Within HSE06+D3(BJ), orthorhombic NbMoS2Se2 in Pmm2, #25 is found to have a DOS near EF (about ±0.4 eV) of 0.333 states/eV per atom. Within HSE, substitutional Sr (Sr_Ti) in hcp titanium (2.08% Sr-doped) is found to have a DOS near EF (about ±0.4 eV) of 0.698 states/eV per atom. Sn substituting for Si (Sn_Si) in hexagonal Mn2Ni3Si in P63/mmc, #194 (on 1 of 6 sublattice sites) was studied in r²SCAN, where its DOS near EF (about ±0.4 eV) equals 0.473 states/eV per atom, its spin polarisation near the Fermi level equals -10.48 %, its net μ_spin per cell equals 52.99 μB and its largest on-site spin moment equals 3.979 μB. A neutral missing Rh atom (v_Rh) (5-fold site) in hexagonal MgRh6Si4 in P-6m2, #187 (cell size N_atoms = 33) was studied in r²SCAN, where its DOS near EF (about ±0.4 eV) equals 0.351 states/eV per atom. Within SG4, tetragonal Zr2ZnIn in P4/mmm, #123 is found to have a DOS near EF (about ±0.4 eV) of 0.832 states/eV per atom. A neutral missing Y atom (v_Y) (5-fold site) in monoclinic yttrium monocarbide in C2/m, #12 (cell size N_atoms = 24) was studied in r²SCAN, where its DOS near EF (about ±0.4 eV) equals 0.488 states/eV per atom. Ba substituting for Cs in CsVS3 in P-1 (16.7% Ba) was studied in GGA-PBEsol, where its DOS near EF (about ±0.4 eV) equals 0.326 states/eV per atom, its spin polarisation near the Fermi level equals -3.34 %, its net μ_spin per cell equals 2.905 μB and its largest on-site spin moment equals 0.773 μB. Within r2SCAN+SOC, trigonal Mg2ZrPt3 in P-3m1, #164 is found to have a DOS near EF (about ±0.4 eV) of 0.464 states/eV per atom. hexagonal LaFe2Ga9 in P6/mmm, #191 was studied in GGA-PBEsol, where its DOS near EF (about ±0.4 eV) equals 0.479 states/eV per atom. Within SCAN, monoclinic Hf2Ti3MoSi4 in Pm, #6 is found to have a DOS near EF (about ±0.4 eV) of 0.490 states/eV per atom. Within r²SCAN, triclinic CuI3 in P-1, #2 is found to have a DOS near EF (about ±0.4 eV) of 0.536 states/eV per atom. A neutral missing Ti atom (v_Ti) (site 1 of 2) in orthorhombic Ti2GaGe3 in Amm2, #38 (cell size N_atoms = 54) was studied in r²SCAN, where its DOS near EF (about ±0.4 eV) equals 0.371 states/eV per atom. Within HISS, a neutral H interstitial in Al4Hf2ZrC6 in R-3m (52-atom cell) is found to have a DOS near EF (about ±0.4 eV) of 0.051 states/eV per atom. Within HSE, monoclinic ScRh4 in C2/m, #12 is found to have a DOS near EF (about ±0.4 eV) of 0.657 states/eV per atom. Sb substituting for Cu (Sb_Cu) in cubic SrCu3O4 in Pm-3n, #223 (on 1 of 12 sublattice sites) was studied in GGA-PBEsol, where its DOS near EF (about ±0.4 eV) equals 0.418 states/eV per atom. Within r²SCAN, Ag substituting for Cu (site 4 of 5) in RuCo4Cu9 in P-6m2 (3.7% Ag) is found to have a DOS near EF (about ±0.4 eV) of 0.585 states/eV per atom, a spin polarisation near the Fermi level of -33.59 %, a net μ_spin per cell of 23.69 μB and a largest on-site spin moment of 1.944 μB. Zr substituting for Sc in Sc2NiAl8 in P4/mmm (1 in 8) was studied in vdW-DF3-opt1, where its DOS near EF (about ±0.4 eV) equals 0.328 states/eV per atom. Zr substituting for Ta in 2H-TaSe2 in P63/mmc (12.5% Zr) was studied in DFT-LDA (remark: doubtful: the cells may differ in a second way, such as a distortion that only some of them made, so their differences needn't come from the stated change), where its DOS near EF (about ±0.4 eV) equals 0.599 states/eV per atom. Within DFT-LDA, Fe substituting for Cr in Ti2CrAg in P4/mmm (25% Fe) is found to have a DOS near EF (about ±0.4 eV) of 0.949 states/eV per atom. Sr substituting for Hf (Sr_Hf) in tetragonal Co2HfSi2 in I4/mmm, #139 (on 1 of 5 sublattice sites) was studied in HSE12s, where its DOS near EF (about ±0.4 eV) equals 0.262 states/eV per atom. Within HSE, Zn substituting for Ag (Zn_Ag) in tetragonal AgCu6 in I4/mmm, #139 (on 1 of 5 sublattice sites) is found to have a DOS near EF (about ±0.4 eV) of 0.234 states/eV per atom. A neutral Sb interstitial in La10In3Sb3 in P-62m (32-atom cell) was studied in GGA-PBEsol, where its DOS near EF (about ±0.4 eV) equals 1.115 states/eV per atom. monoclinic Hf2PdNiSi4 in Pm, #6 was studied in OFR2, where its DOS near EF (about ±0.4 eV) equals 0.474 states/eV per atom. Sb substituting for Sn (Sb_Sn) in cubic MgRuIrSn in F-43m, #216 (25% Sb-doped) was studied in SCAN+rVV10, where its DOS near EF (about ±0.4 eV) equals 0.253 states/eV per atom. Within GGA-PBEsol, rhombohedral CaPdNi2 in R-3m, #166 is found to have a DOS near EF (about ±0.4 eV) of 0.968 states/eV per atom, a spin polarisation near the Fermi level of -25.86 % and a largest on-site spin moment of 0.356 μB. A neutral Pt vacancy (12-fold site) in Pt2PdAl in Fmmm (32-atom cell) was studied in MVS, where its DOS near EF (about ±0.4 eV) equals 0.524 states/eV per atom. Within HSE03, Be substituting for Pt in L12 Pt3Sn in Pm-3m (8.33% Be) is found to have a DOS near EF (about ±0.4 eV) of 0.288 states/eV per atom. Within TPSS, HfVO4 in I41md is found to have a DOS near EF (about ±0.4 eV) of 0.362 states/eV per atom, a spin polarisation near the Fermi level of 99.36 % and a largest on-site spin moment of 1.003 μB. Within MS1, trigonal NbW2SnS8 in P3m1, #156 is found to have a DOS near EF (about ±0.4 eV) of 0.226 states/eV per atom. Within r²SCAN, a neutral C interstitial in Au3In4Sn2 in I-4m2 (45-atom cell) is found to have a DOS near EF (about ±0.4 eV) of 0.335 states/eV per atom. Within HSE, tetragonal Pt5AlSi in P4/mmm, #123 is found to have a DOS near EF (about ±0.4 eV) of 0.329 states/eV per atom. monoclinic HfZr2TaSe8 in C2/m, #12 was studied in r2SCAN+D3(BJ), where its DOS near EF (about ±0.4 eV) equals 0.290 states/eV per atom.